BEEF-vdW on rev-vdW-DF2 geometries gives an ordered monolayer of the thiol C10H5F17S (R-SH → RS* + ½ H2, R = 1H,1H,2H,2H-perfluorodecyl) on clean ZrN(100) surface (3.18 molecules per square nanometre, with 2 in the computational cell) (remark: not checked against measurements) a reaction energy per molecule (from the uncoated surface and the gas, negative if favourable) of -2.47 eV and a work function of the uncoated surface of 2.71 eV.

PBE0-D3(BJ)//ωB97X-D3(BJ) gives the product complex of the gas-phase ligand exchange RuCl2(CO)3 + Al(CH3)3 → Ru(CH3)Cl(CO)3 + Al(CH3)2Cl (singlet) (remark: not checked against measurements) an enthalpy at 298 K relative to the separated reactants of -244.1 kJ/mol.

DFT (r2SCAN) predicts that Ag on Ti's site in amorphous Ti47N33O20 (mean over sites) (remark: not checked against measurements; a learned potential made the glass; some hops don't start from their lowest state; some hops differ from the host atom's; only 2 sites gave a value; sites were chosen for an easy hop of the host's atom) has a binding energy to a neighbouring Ti vacancy (positive if they attract) of -0.25 eV.

hybrid DFT (HSE06) predicts that the complex formed by Hf incorporated on the Al sublattice and Li incorporated on the Al sublattice in wurtzite AlN (charge +1, spin 1, about Cs symmetry, nucleus: Al with 4 N at 1.87 to 1.91 Å, 1.91 Å from the atom with the most spin, mean of 2 alike) (remark: the isotropic part lacks core polarization) has a principal ²⁷Al hyperfine value (smallest in size) of -10.6 MHz, a principal ²⁷Al hyperfine value (middle in size) of -12.8 MHz and a principal ²⁷Al hyperfine value (largest in size) of -13.1 MHz.

r2SCAN+rVV10 + transition-state theory with a kT/h prefactor predicts that a regular Si–O bond near the SiO$_{2}$/4H-SiC interface on the polar faces, model 3 (0.2 Å into the amorphous SiO2 from interface 1, the Si face, (0001), of 4H-SiC against SiO2, total charge 0, reaction: Si-O + H2 → Si-H + H-O) (remark: one path at one site in one model; not checked against measurements) has a log10 of the zero-point-corrected forward rate per second (at 125 °C) of -13.7, a log10 of the zero-point-corrected forward rate per second (at 400 °C) of -2.6, a log10 of the zero-point-corrected reverse rate per second (at 125 °C) of -8.4 and a log10 of the zero-point-corrected reverse rate per second (at 400 °C) of 0.5.

r2SCAN+rVV10 predicts that N$_{2}$O adsorbed on bare hexagonal La$_{2}$O$_{3}$(0001) (molecularly adsorbed at 0.83 per nm²) has a shortest bond from adsorbate O to surface La of 2.98 Å, a largest change in N-O bond length on adsorption of 0.003 Å and a largest change in N-N bond length on adsorption of -0.002 Å.

rev-vdW-DF2 gives the reaction NiCp(NO)(g) + 23/4 O2(g) → Ni(s) + 5 CO2(g) + 1/2 N2(g) + 5/2 H2O(g) (remark: this method missed its lab check, putting depositions too far uphill) an electronic reaction energy of -26.32 eV, a reaction free energy with each gas at 1 bar (200 °C) of -26.86 eV, a reaction free energy with each gas at 1 bar (300 °C) of -27.01 eV and a reaction free energy with each gas at 1 bar (400 °C) of -27.16 eV.

HSE06+D3(BJ) predicts that an O vacancy near the a-HfO$_{2}$/monolayer-MoS$_{2}$ interface (distance to interface 2 = 6.1 Å, in a-HfO$_{2}$, Hf coordination number 3) (remark: one site in one model; shallow levels aren't counted; a lower structure may be missing) has a stable charge across the gap of monolayer MoS2 of 2 e.

harmonic transition-state theory on rev-vdW-DF2 predicts that the reaction Cu(acac)2* → Cu(CH$_{3}$C(O)CHC(CH$_{2}$)O)(acac)* + H* on Al-terminated θ-CuAl$_{2}$(001) precovered with 1.6 CH$_{3}$CH(CH$_{2}$)CH$_{3}$ per nm² (1.83 nm² cell, acac: acetylacetonate) (remark: this method missed its lab check on clean surfaces' barriers; the surface itself rearranges; a bond is so stretched that an adsorbate may be little more than its pieces; the layer rearranges into a lower form than its reference; an adsorbed state may be short-lived; it may split as it lands; counts from the reactant's rearranged layer; may be too fast, as any rise to the separated fragments isn't counted) has a log10 of the forward rate constant in s⁻¹ (200 °C) of 3.0, a log10 of the forward rate constant in s⁻¹ (300 °C) of 4.6 and a log10 of the forward rate constant in s⁻¹ (400 °C) of 5.7.

r2SCAN+rVV10 gives layered hexagonal (held flat) Al0.75Sc0.25N with Ca on 4.17% of the cation sites and O on 4.17% of the anion sites (stress-free, one quasi-random Al34Sc12Ca2N46O2 cell) (remark: not checked against measurements) an energy relative to the wurtzite phase of 124.9 meV per formula unit.

hybrid DFT (HSE06) predicts that N-on-O substitution near the SiO$_{2}$/polar GaN interfaces (a-SiO$_{2}$/GaN(000$\bar{1}$) N-face, interface 2, 1.2 Å into the a-SiO$_{2}$, site bonded to 2 Si) (remark: one site in one model) has a net spin moment (charge state +2) of 1 μB, a length of the N atom's shortest bond, to N (charge state +2) of 1.367 Å, an intrinsic atomic orbital (IAO) charge of the N atom (charge state +2) of -0.44 e and a largest Hirshfeld spin of one atom, on N (charge state +2) of 0.50 μB.

DFT (r2SCAN) predicts that a free-standing 0.72 nm thick (10-10) film of Re [P63/mmc] (6 atomic layers, both faces Re-terminated and cut 0.80 Å above the next layer, 300 K, current along [1-210], by projection on atomic spheres) has a share of the ballistic conductance (layer 1 from the top) of 19.8 %, a share of the ballistic conductance (layer 2 from the top) of 15.2 % and a share of the ballistic conductance (layer 3 from the top) of 15.0 %.